MgCd3Te3Se in R3m was studied in PBEsol0, where its computed smallest valence-to-conduction band gap at the same k-point equals 2.322 eV.
Within GGA-PBEsol, Ga2BAs3 in Imm2 (constrained to the Ga2BP3 lattice) is found to have a computed smallest valence-to-conduction band gap at the same k-point of 0.699 eV.